Calculated properties

SiH2I2 adsorbed on Si-terminated IrSi(011) (axes b < a < c) precovered with 7.6 Si per nm² (1.57 nm² cell) was studied in r2SCAN+rVV10//rev-vdW-DF2 (remark: the same calculation in rev-vdW-DF2 missed its lab check on clean surfaces), where its binding energy to the surface (negative if bound) equals -0.63 eV.

An ordered monolayer of the carboxylic acid C7H5F9O2 (R-COOH → RCOO* + ½ H2, R = 1H,1H,2H,2H-perfluorohexyl) on clean RuAl(110) surface (surface density 2.66 molecules per nm², 1 in each cell) was studied in BEEF-vdW on rev-vdW-DF2 geometries (remark: this kind of calculation missed its lab check; r2SCAN+rVV10's magnetism here may be an artefact; such changes were mostly too negative), where its ΔΦ equals -0.69 eV.

Within r²SCAN, W on In's site in zinc-blende InAs (F-43m) (charge +1, 2 unpaired electrons) is found to have a tungsten–arsenic distance for the 4 closest arsenic neighbors of 2.47 Å.

Within GGA-PBEsol, Cl_{i} diffusion in theta-alumina (No. 12) (path: the lowest for long-range travel along one line, charge +1) (remark: a rival form or path lies close; not checked against measurements) is found to have a ΔP_min, lowest principal value of the transition-state elastic dipole tensor less the orientational average of the ground-state one (P > 0 for expansion) of -10.3 eV, an intermediate principal component of the activation elastic dipole, saddle point minus orientation-averaged ground state (positive if it expands the crystal) of -1.6 eV and a largest principal value of the saddle-point elastic dipole tensor relative to the orientationally averaged ground-state dipole tensor (positive for lattice expansion) of 5.4 eV.

the aqueous cleavage of the Si-N bond of Si(CH3)(NH2)2-NHSiH3 (a cluster model of SiCN) by two HF (3 further explicit waters, etchant at 1 mol/L, its parts already together, an alternative to the lowest path found, associative path) was studied in ωB97M-V/C-PCM//B3LYP-D4 (remark: this method missed its lab check; ωB97M-V's Si-N barriers are far below those from measured etch rates), where its Gibbs free energy barrier at 25 °C (largest rise from the reactants or any preceding minimum) equals 39.6 kJ mol⁻¹.

a bilayer of PtSSe (S-Pt-Se from the bottom) on GaS sliding from AbbA BcA to AbbA CaB stacking (atomic planes listed from the bottom, A/B/C for anions, layers strained to share one in-plane unit cell) was studied in rev-vdW-DF2 (remark: not checked against measurements), where its lattice parameter a equals 3.614 Å, its change in the electrostatic potential rise from the vacuum below to the vacuum above equals 128.3 mV and its half the magnitude of the change in 2D out-of-plane polarization on switching equals 0.568 pC/m.

Within DD-RSH-CAM, substitutional Na on the Ti site in tetragonal barium titanate (No. 99) (remark: the perfect host is probably unstable at 0 K) is found to have a d_min(Na–O), q = +1 of 2.21 Å and an off-center displacement of Na (charge state +1) of 0.13 Å.

Within ωB97M-V/SMD//B3LYP-D4, the second intermediate in the aqueous oxidation of the Si-H bond of Si(CH3)3-H (a cluster model of hydrogen-rich SiC or SiCO) by HO2⁻ (3 further explicit waters, etchant at 1 mol/L, multistep oxidation; at this point: with the bond broken and a new group on the center) is found to have an intrinsic atomic orbital (IAO) charge on the Si center of 1.59 e, an intrinsic atomic orbital (IAO) charge of the departing hydrogen of -0.55 e and a Si-O WBO (newly formed bond) of 0.72.

Within ωB97M-V/SMD//B3LYP-D4 with 12 explicit outer waters and a learned potential's vibrations, the aqueous conversion of [Y(C6H6O7)(H2O)5]⁺ (square antiprismatic, singlet, ligand bound by 1 alcohol OH and 2 carboxyl O, protonated at carboxyl O and coordinated alcohol O) to [Y(C6H6O7)(H2O)6]⁺ (square antiprismatic, singlet, ligand bound by 2 carboxyl O, protonated at alcohol O and carboxyl O) (balanced by liquid water; ligand, in any protonation state: citrate) (remark: not checked against measurements; unsure by about 10 kJ/mol) is found to have a ΔG°(25 °C) of 21.0 kJ mol⁻¹.

Within LAK on r2SCAN geometries, an O atom (bonded to 3 Ga at 1.81 to 1.86 Å) in amorphous Ga2O3 (defect-free, quenched sample 7) (remark: such values missed their lab check; a learned potential made the glass) is found to have a ¹⁷O NMR quadrupolar coupling parameter C_Q of 4.98 MHz.

Within r²SCAN, an O atom (bonded to 2 In and 2 Ga; 2.78 Å from the defect) at an O vacancy (charge +2; the missing O was bonded to 2 Ga and 1 Zn; nearest metals Zn at 2.1 Å, Ga at 2.4 Å, Zn at 2.9 Å, Ga at 2.9 Å and In at 3.1 Å) in amorphous InGaZnO4 (remark: such values missed their lab check; a learned potential made the glass; the sign means little, as η is near 1) is found to have a ¹⁷O NMR quadrupolar coupling parameter C_Q of -3.52 MHz and a quadrupolar asymmetry of 0.91.

Within r2SCAN+rVV10, the reaction O-H* + Si2Cl6 → O-Si(SiCl3)Cl2* + HCl (first ligand exchange; SiCl3 = trichlorosilyl) on α-quartz SiO2(10-10) with 7.6 vicinal silanols per nm² (1.31 nm² supercell) (remark: this method missed its lab check on barriers) is found to have an activation energy from the adsorbed state of 0.67 eV, an E_TS relative to the separated reactants of 0.07 eV, a transition-state energy relative to the adsorbed products of 0.49 eV and an overall kinetic barrier (largest E_later − E_earlier over all pairs of states, counting desorption) of 0.67 eV.

the reaction Ni(CH2CHCH2)(Cp)* → Ni(Cp)* + CH2CHCH2* on Al/Ni-terminated NiAl(110) precovered with 22.4 Ni per nm² (0.94 nm² cell) was studied in harmonic transition-state theory on optB88-vdW//rev-vdW-DF2 (remark: the same calculation in rev-vdW-DF2 missed its lab check on clean surfaces' barriers; the surface itself rearranges; the program warned about an electronic state; an adsorbate's ring lies on the surface, and has nearly left its metal; an adsorbed state may be short-lived; the layer rearranges into a higher form than its reference, and a lower one may exist; only an estimate, as no saddle converged; may be too fast, as any rise to the separated fragments isn't counted), where its log10 of the rate constant of the forward reaction in s⁻¹ at 200 °C equals 10.3, its log10 of the rate constant of the forward reaction in s⁻¹ at 300 °C equals 10.8 and its log10 of the rate constant of the forward reaction in s⁻¹ at 400 °C equals 11.1.

Within optB88-vdW//rev-vdW-DF2, the reaction Si2H6* → 2 SiH3* on Ni/Si-terminated NiSi(111) precovered with 1.9 dmap per nm² (1.54 nm² cell, dmap: 1-dimethylamino-2-propoxide) (remark: not checked against measurements; an adsorbed state may be short-lived; the layer has a lower arrangement that the search missed) is found to have a reaction energy with each species adsorbed separately of -1.54 eV.

Substitutional Ca on the Al site in ordered In0.25Al0.75As (No. 215) (chemically ordered alloy) was studied in DD-RSH-CAM (remark: not converged with the cell's size; this method missed its lab check on levels), where its ZPL position for electron capture by a center of charge 0 equals 1.94 eV, its reorganization energy for electron capture by the q = 0 defect equals 0.25 eV, its average vibrational quantum for electron capture by a centre of charge 0 equals 25 meV, its Huang–Rhys factor S (lower bound, electron capture, q = 0) equals 10.2, its classical NMP barrier (e⁻ capture, initial charge state 0) equals 2.84 eV and its E_em (radiative e⁻ capture, initial charge 0) equals 1.69 eV.

A Si atom (in SiH2; bonded to 2 H, and to 3 Ta of the surface) of the adsorbed product of the step SiH2Cl* → SiH2* + Cl* (earlier: SiH2Cl2 dissociates at its bond to Cl) on pristine tantalum (110) substrate (adsorbed at an areal density of 0.81/nm²) was studied in PBEsol ΔSCF on r2SCAN+rVV10 geometries (remark: its lab check passed, but had no case like this; the product may have lower forms), where its Si 2p3/2 binding energy (referenced to the Fermi level, calibrated to one measured line) equals 99.02 eV.

An ordered monolayer of the sulfonic acid C6H6O3S (R-SO3H → RSO3* + H*, R = phenyl, H* on a surface anion) on clean RuO2(110) surface (surface density 2.55 molecules per nm², 1 in each cell) was studied in rev-vdW-DF2 (remark: this kind of calculation missed its lab check; r2SCAN+rVV10's magnetism here may be an artefact; such tilts were far too large; without spin, though the layer may be magnetic), where its chain tilt angle from the surface normal equals 55 deg.

Al(C2H5)I(ads) → Al(C2H5)(ads) + I(ads) on Al-terminated D023-ZrAl3(110) was studied in RPBE//rev-vdW-DF2 (remark: no saddle was found on the path; the top lies below the separated reactants or products), where its barrier along the proposed path, relative to the adsorbed reactant equals -0.01 eV.

Within r²SCAN, a Ga atom (with a share of the trapped electrons; neighbours O at 1.87, 1.91 and 1.93 Å; nearest metal In at 2.93 Å; 1.49 Å from the defect) at an O vacancy (charge 0; the missing O was bonded to 1 In and 2 Ga; nearest metals Ga at 1.5 Å, In at 2.1 Å, Ga at 2.1 Å, In at 3.0 Å and In at 3.5 Å) in amorphous InGaO_x (In/Ga = 2/1) (remark: such values missed their lab check; a learned potential made the glass) is found to have a C_Q(⁷¹Ga) of 19.4 MHz and a quadrupolar asymmetry of 0.64.

A pair made of substitutional In on the Ga site and substitutional Li on the Ga site in wurtzite gallium nitride (charge 0, spin 1, about C1 symmetry, nucleus: Ga with 4 N at 1.93 to 1.95 Å, 3.32 Å from the atom with the most spin) was studied in PBEsol on HSE06 geometries, where its ⁶⁹Ga quadrupole coupling constant equals 10.1 MHz and its Voronoi spin population of the atom equals 0.000 electrons.

A Ga atom (bonded to 5 O; 3.65 Å from the defect) at an O vacancy holding one H (charge +1; as H on metal; the missing O was bonded to 3 Ga; nearest metals Ga at 1.5 Å, Ga at 1.9 Å, Ga at 3.4 Å, Ga at 3.6 Å and Ga at 3.6 Å) in amorphous InGaO_x (In/Ga = 1/5) was studied in r²SCAN (remark: not checked against measurements; a learned potential made the glass; includes a lasting rearrangement of the glass; without the cell's charged background, about 0.2 eV higher per unit of positive charge; with the core hole its sign may differ), where its Ga 1s BE shift (initial state only) vs. mean Ga BE of the defect-free film equals 0.22 eV and its ΔE_B(Ga 1s, initial state) with respect to the same site in the defect-free cell equals -0.02 eV.

Within HSE, Fe_{i} diffusion in rutile tin dioxide (No. 136) (path: the lowest for long-range travel along one line, charge +3) (remark: not checked against measurements) is found to have a diffusion barrier of 0.23 eV and a migration volume (positive if pressure raises the barrier) of 2.0 Å3.

The reaction Ga(C2H5)3(g) + H* → Ga(C2H5)2* + C2H6(g) (exchange with a surface group; the molecule's C atom bonds to the surface group's H atom, and the rest of the molecule stays on the surface) at a surface Al atom on H-covered AlN(0001) (H on three top atoms in four, 1.00 nm² cell) was studied in transition-state theory on rev-vdW-DF2//r2SCAN+rVV10 (remark: not checked against measurements; a higher saddle may lie on the way; a lower path may exist; the saddle covers only a later part of the step), where its log k (base 10, s⁻¹) relative to an intermediate as the starting state, T = 1100 °C equals 6.5, its log k (base 10, s⁻¹) relative to an intermediate as the starting state, T = 1350 °C equals 7.6 and its log k (base 10, s⁻¹) relative to an intermediate as the starting state, T = 1600 °C equals 8.5.

freestanding 1T-SnS2 monolayer with one Al adatom was studied in r2SCAN+rVV10 (remark: depends on the cell's size; the adatom has sunk in, nearly as a split interstitial; the same atoms are lower as another defect; not checked against measurements), where its binding energy of the free neutral atom to the sheet (positive if bound) equals 3.70 eV.

Within HSE06 at r2SCAN's lattice, a pair made of an O-site vacancy and a H interstitial in polar orthorhombic hafnium oxide (No. 29) (q = -3, 3-coordinate O site, point group C1) (remark: the structure may be metastable in r2SCAN) is found to have a ⟨d(H–Hf)⟩ over 2 Hf neighbors of the defect H of 1.901 Å.

Within HSE06 on r2SCAN geometries, an In atom (neighbours O at 2.11, 2.12, 2.12, 2.22 and 2.25 Å; nearest metal Zn at 3.07 Å; 3.85 Å from the defect) at an O vacancy holding one H (charge 0; as H on metal; the missing O was bonded to 1 In and 3 Zn; nearest metals Zn at 1.7 Å, Zn at 2.0 Å, Zn at 2.2 Å, In at 2.7 Å and Zn at 3.2 Å) in amorphous InZnO_x (In/Zn = 1/5) (remark: a learned potential made the glass) is found to have a N_s↑ − N_s↓ in the atom's PAW sphere of 0.002 electrons, a p-electron spin moment of the atom within its PAW sphere of 0.003 electrons and an atomic d spin population ρ_d within the PAW radius of 0.001 electrons.

An O atom (of a hydroxyl; neighbours In at 2.12 Å (which has 4 O), In at 2.32 Å (5 O), In at 2.60 Å (6 O); H at 0.973 Å; 0.97 Å from the defect) at interstitial H (charge +1; as a hydroxyl; nearest metals In at 2.5 Å, In at 2.7 Å, In at 2.8 Å, Zn at 2.9 Å and Zn at 3.1 Å) in a-InGaZnO (In:Ga:Zn = 2:1:3) (broadened by 1 eV, energy scale aligned to the experimental peak of ZnO) was studied in r2SCAN with a full core hole (remark: such values missed their lab check; a learned potential made the glass), where its oxygen K-edge XAS onset (0.25 Mb cross-section threshold) equals 533.03 eV, its center of mass of the O K-edge XAS spectrum between 528 and 548 eV equals 538.88 eV, its O K-edge XAS peak position (1st of 2 peaks) equals 535.1 eV and its energy of the 2nd of 2 peaks in the O K-edge XANES equals 539.2 eV.

A pair made of substitutional N on the O site and a Si antisite on the Hf site in hafnon (hafnium silicate) (charge -2, spin 1/2, about C1 symmetry, nucleus: O with 1 Si at 1.59 Å and 1 Hf at 2.07 Å, 2.81 Å from the atom with the most spin) was studied in HSE, where its atomic p spin population ρ_p (PAW sphere) equals 0.018 electrons.

Within r²SCAN, diffusion of the pair of substitutional B and a vacancy on Si sites along the (131) twin boundary in C54 TiSi2 (taking a as the shortest and c as the longest cell axis) (remark: not checked against measurements) is found to have a diffusion barrier along [10-1] of 1.60 eV, an activation energy for in-plane migration normal to [10-1] of 1.68 eV, a minimum migration barrier over directions, relative to the bulk value of 0.63 eV and a migration barrier in the easiest direction minus the bulk's, plus the segregation energy of -1.03 eV.

Within DD-PBE0 on r2SCAN geometries, an extra In atom in amorphous LaAlO3 (charge 0, mean over cells' lowest sites) (remark: not checked against measurements; a learned potential made the glass; charge or spin leaves the guest in some cells) is found to have an E_sol vs. isolated In atom of 0.45 eV.

Within rev-vdW-DF2, the decomposition of surface-bound HCOOH to surface-bound CHOH and O on Rh(111) with 3.0 coadsorbed PF3 per nm² (surface cell area 1.01 nm²) (remark: the barrier may be too high, as the path starts above the reactants' lowest state) is found to have a r(O···C) of the scissile bond in the transition structure of 2.00 Å, a ν‡ (magnitude of the imaginary frequency, fixed slab) of 371 cm-1, a net Bader charge on the adsorbate in the activated complex of -0.50 e and a ZPVE correction to the forward barrier height of -0.05 eV.

Within LAK on r2SCAN geometries, diamond (space group Fd-3m) doped with 0.781 at.% substitutional antimony on carbon sites (1.4×10²¹ atoms/cm³) (neutral dopants in a periodic supercell, undoped r2SCAN lattice parameters, without SOC) (remark: the same calculation in HSE06 missed its lab check) is found to have a height of the Fermi level above the valence band top of 4.808 eV, an electron effective mass from the plasma frequency of 0.419 m_0 and a bare plasma energy of 2.13 eV.